DFT results

gaseous CoF3, name: cobalt trifluoride; ωB97M-V//ωB97X-D3(BJ); Co 3d AO contribution to the ionized MO (vertical ionization): 85 %; Co 4s AO contribution to the ionized MO (vertical ionization): 8 %; F 2p AO contribution to the ionized MO (vertical ionization): 7 %; root-mean-square radius of the orbital emptied on vertical ionisation: 0.8 Å